Computed values

Task: estimate the rev-vdW-DF2 result for MoH2Cp2 adsorbed on Mo(321) precovered with 10.8 H per nm² (1.67 nm² cell) (remark: an adsorbate's ring lies on the surface, and has nearly left its metal).
Answer: sum of net atomic Bader charges over the adsorbate -1.29 e, ΔΦ (after minus before adsorption) -1.20 eV and wavenumber of the stiffest harmonic adsorbate mode 3148 cm-1

Q: What does r2SCAN+rVV10 give for the band of the antisymmetric deformation of CH3 bonded to N (the lower in wavenumber of 2 such; one mode per cell) at the reacting site after the step SiMe3* → SiMe2* + Me* (earlier: SiMe3(NMe2) dissociates at its bond to NMe2) on clean Ir(111) surface (1.0 nm² cell) (remark: such values missed their lab check in r2SCAN+rVV10; the product may have lower forms)?
A: The harmonic frequency ω is 1381 cm-1 and the harmonic frequency of the deuterated isotopologue (D replacing H) is 990 cm-1.

Q: What does r2SCAN+rVV10 give for the removal of one surface atom as GaCl3(g) on Cl/GaAs(110) with 13.3 Cl atoms nm⁻² adsorbed on the originally clean surface (1.35 nm² cell) (remark: not checked against measurements; a rebuilt layer, which a real surface needn't reach; an upper bound)?
A: The energy cost of removal at the easiest site found, with any ligands abstracted from the surface is 0.93 eV.

Task: estimate the LAK on r2SCAN geometries result for Se-doped β-Ga2O3 (C2/m, 1.11% of O sites substituted, 6.3×10²⁰ cm⁻³) (periodic array of neutral dopants, site beside 3 Ga (1 of them tetrahedral), at the undoped r2SCAN lattice, no spin-orbit coupling) (remark: not checked against measurements).
Answer: computed band center of the lowest impurity band in the band gap, measured from the valence band maximum 0.20 eV, computed bottom of the lowest impurity band in the gap, above the valence band edge 0.18 eV, computed E_top − E_VBM of the lowest in-gap impurity band 0.22 eV, occupancy of the lowest-energy impurity band lying in the gap 100 %, Se weight of the lowest impurity band in the band gap 21 % and weight on atoms neighboring Se of the lowest impurity band in the band gap 8 %

Task: estimate the r²SCAN result for vacancy-mediated migration of Re in Ti2AlC (P63/mmc) (on Al's site, paired with a vacancy of Al) (remark: this method missed its lab check).
Answer: diffusion activation energy at constant vacancy concentration 0.65 eV

Task: estimate the rev-vdW-DF2 result for SiClI* dissociation to SiI* and Cl* on Mo/Si-terminated t-MoSi2(110) (remark: not checked against measurements).
Answer: ΔE_rxn (species adsorbed separately) -0.14 eV

Q: What does ωB97M-V/C-PCM//B3LYP-D4 give for the aqueous cleavage of the Si-O bond of SiH(SiH3)2-OH (a cluster model of silicon) by water (helped by H3PO4) (3 further explicit waters, etchant at 1 mol/L, associative path) (remark: this method missed its lab check; in ωB97M-V/SMD it lies below a neighboring minimum, so is no barrier from that side)?
A: The ΔG_TS2 (Si-O breaking + H transfer, T = 25 °C, relative to the free reactants) is 58.3 kJ mol⁻¹.

Task: estimate the r²SCAN result for an In atom (neighbours O at 2.04, 2.12, 2.15, 2.16, 2.21 and 2.61 Å; nearest metal Ga at 3.03 Å; 4.93 Å from the defect) at an O vacancy holding one H (charge 0; as H on metal; the missing O was bonded to 2 Ga and 1 Zn; nearest metals Zn at 1.7 Å, Ga at 1.9 Å, Ga at 1.9 Å, Ga at 3.1 Å and Zn at 3.3 Å) in amorphous In-Ga-Zn oxide (In:Ga:Zn = 1:2:1) (remark: not checked against measurements; a learned potential made the glass; it may ionize in a larger cell; this method's Ga and In couplings were 30 to 70% too small in two measured radicals; the isotropic part lacks core polarization; this form is never the stable one in HSE06).
Answer: ¹¹⁵In hyperfine tensor average (A_xx + A_yy + A_zz)/3 251 MHz, principal value of A(¹¹⁵In) with the smallest magnitude 247 MHz, middle eigenvalue of the In-115 hyperfine matrix (ordered by magnitude) 247 MHz and principal value of A(¹¹⁵In) with the largest magnitude 259 MHz

Q: What does HISS give for the Ga-Fe pair (Ga_Si–Fe_i) in diamond cubic Si (Fd-3m) (net spin 4 μB at charge +1 and 3 μB at charge 0) (remark: such values missed their lab check)?
A: The E_rel (q = +1, from the q = 0 geometry) is 0.08 eV, the S_HR in charge state +1, from the geometry of charge state 0 is 4.2, the effective phonon energy ħΩ in charge state +1, along the +1/0 configuration coordinate is 20 meV, the E_rel (q = 0, from the q = +1 geometry) is 0.09 eV, the S_HR in charge state 0, from the geometry of charge state +1 is 4.3 and the effective phonon energy ħΩ in charge state 0, along the +1/0 configuration coordinate is 22 meV.

Q: What does HSE06 give for the S-Sn pair (S_O–Sn_Hf) in monoclinic HfO2 (charge +1, spin 1/2, on the O site with 3 Hf at a mean 2.08 Å, about C1 symmetry, nucleus: Hf with 7 O at 2.05 to 2.31 Å and 1 S at 2.88 Å, 2.88 Å from the atom with the most spin) (remark: this charge is never the stable one)?
A: The net spin within the atom's Voronoi cell is -0.009 electrons, the l = 1 component of the spin population in the atom's PAW sphere is -0.001 electrons and the integrated d spin density inside the atomic PAW sphere is -0.008 electrons.

Q: What does r²SCAN give for an O atom (bonded to 1 Ga and 3 Zn; 2.65 Å from the defect) at an O vacancy holding one H (charge +1; as H on metal; the missing O was bonded to 2 Ga and 1 Zn; nearest metals Ga at 1.9 Å, Ga at 2.0 Å, Zn at 2.6 Å, Zn at 3.0 Å and Zn at 3.4 Å) in a-GaZnO (Ga:Zn = 1:5) (remark: such values missed their lab check; a learned potential made the glass)?
A: The electric quadrupole coupling constant C_Q of the O-17 nucleus is -1.44 MHz and the quadrupolar asymmetry is 0.24.

Q: What does r²SCAN give for an extra Mn atom in amorphous Si2N2O (charge +1, mean over cells' lowest sites) (remark: this method missed its lab check; a learned potential made the glass; the guest binds to a flaw of the glass in some cells)?
A: The first-neighbour distance of the Mn atom is 1.90 Å.

Task: estimate the HISS result for a vacant O site near the interface of SiO2 on the (001) surface of Si0.5Ge0.5 strained to Si (0.9 Å into the Si0.5Ge0.5 from interface 1, total charge 0, reaction: Si-Si + HF → Si-F + H-Si) (remark: one path at one site in one model; the reactants have a lower arrangement; not checked against measurements).
Answer: initial-state energy on the reaction path, measured from the bare neutral site and isolated HF 0.12 eV

Task: estimate the ωB97M-V without VV10//ωB97X-D3(BJ) result for gaseous LaPhCl2 (name: dichloro(phenyl)lanthanum).
Answer: μ 4.49 D

Q: What does PBEsol on HSE06 geometries give for N on O's site next to Ti on Zr's site in monoclinic ZrO2 (P21/c) (charge +2, spin 1/2, on the O site with 3 Zr at a mean 2.09 Å, about C1 symmetry, nucleus: Ti with 6 O at 1.92 to 2.28 Å and 1 N at 2.02 Å, part of the defect, 2.02 Å from the atom with the most spin)?
A: The net spin within the atom's Voronoi cell is -0.024 electrons.

Task: estimate the r2SCAN+rVV10 result for the band of the O-C stretch of CH3 bonded to O (mixed with the Si-O stretch of O bonded to Hf and Si; 2 modes per cell) at the reacting site after the step O-H* + O-Hf(OMe)3* → (O)2Hf(OMe)2* + MeOH (earlier: Hf(OMe)4 monomer binds at O-H and loses OMe as MeOH) on amorphous SiO2 slab bearing 4.1 OH per square nanometer of surface (1.5 nm² cell) (remark: one small patch, and a learned potential made the glass; the product may have lower forms).
Answer: bond length averaged over the stretching bonds 1.407 Å, axial component of the bond's Cartesian interatomic force constant 22.0 eV/Å² and contribution of the assigned motion to the band 54 %

Q: What does rev-vdW-DF2//r2SCAN+rVV10 give for the ligand transfer F* + BBr3 → Br* + BFBr2, which hands Br to a top Al atom (originally bonded to 2 O and 2 F) on F-terminated α-Al2O3(0001) (10.2 F/nm²) (1.37 nm² cell) (remark: not checked against measurements; the starting site has a lower form)?
A: The adsorption energy of the unreacted molecule (negative = exothermic) is -0.36 eV, the reaction energy ΔE = E(separated products) − E(separated reactants) is -0.44 eV, the reaction energy from the separated reactants to the adsorbed products, before desorption is -0.74 eV and the desorption energy of the volatile product is 0.31 eV.

Q: What does HSE06+D3(BJ) give for a Mo vacancy near the interface of amorphous SiO2 on monolayer MoS2 (3.1 Å into the monolayer MoS2 from interface 2, at a site bonded to 6 S, Fermi level at the VBM of monolayer MoS2, against bcc Mo) (remark: one site in one model; the carrier is trapped on other atoms nearby; a hybrid's energy for a metal is a doubtful reference; not checked against measurements)?
A: The defect formation energy E_f for q = -1 is 8.64 eV.

Task: estimate the r2SCAN+rVV10 result for the reaction S-S + CH3OH → S-OCH3 + H-S of one molecule with one S-S bond in amorphous GeS2 (at one 2.06 Å bond picked as typical, with the attacked S bonded to 1 S and 1 Ge, and the leaving S to 2 S at an angle of 107° to the bond) (remark: a learned potential made the glass).
Answer: zero-point contribution to the precursor-state energy (referenced to the gas-phase molecule and pristine glass) 0.04 eV, zero-point energy correction to the transition-state energy relative to the free gas and the empty glass -0.10 eV and change in zero-point energy on reaction (from the free molecule and the empty glass) -0.03 eV

Q: What does PBE0-D3(BJ)//ωB97X-D3(BJ) give for the gas-phase dissociative ionization e⁻ + NiMe2(cod) → NiMe(cod)⁺ + CH3 + 2 e⁻ (cod: 1,5-cyclooctadiene) (remark: not checked against measurements; a ground state's spin is unsure)?
A: The reaction threshold energy from thermochemistry at 0 K is 8.03 eV.

Task: estimate the harmonic transition-state theory on r2SCAN+rVV10//rev-vdW-DF2 result for the reaction Rh(EtCp)(chd)* → Rh(cyclo[C(CHCH3)CHCHCHCH])(chd)* + H* on Rh(100) (chd: 1,3-cyclohexadiene) (remark: the same calculation in rev-vdW-DF2 missed its lab check on barriers).
Answer: log10 of the rate constant of the forward reaction in s⁻¹ at 200 °C 11.4, log10 of the rate constant of the forward reaction in s⁻¹ at 300 °C 11.6, log10 of the rate constant of the forward reaction in s⁻¹ at 400 °C 11.8 and common logarithm of the reaction probability per molecule striking the surface from the gas at 300 °C 0.0

Task: estimate the PBEsol result for migration of the Y_Sc–v_Sc pair in cubic Sc2O3 (Ia-3) (path: the lowest for long-range travel along one line, charge -3) (remark: not checked against measurements).
Answer: diffusion barrier 2.58 eV

Task: estimate the r²SCAN result for diffusion of the interstitial F along the Σ11 (113)[1-10] symmetric tilt grain boundary in fluorite CoSi2 (remark: not checked against measurements; some host atoms leave their sites in the lowest form).
Answer: energy barrier to migration along [33-2] 3.30 eV

Q: What does LAK on r2SCAN geometries give for an O atom (bonded to 1 In and 3 Zn; 3.41 Å from the defect) at interstitial H (charge -1; as H on metal; nearest metals Zn at 1.6 Å, Zn at 1.7 Å, In at 3.0 Å, Zn at 3.0 Å and In at 3.1 Å) in a-InZnO (In:Zn = 1:3) (remark: such values missed their lab check; a learned potential made the glass; the structure isn't a minimum in HSE06; usually not the lowest form at this charge)?
A: The electric quadrupole coupling constant C_Q of the O-17 nucleus is 1.84 MHz.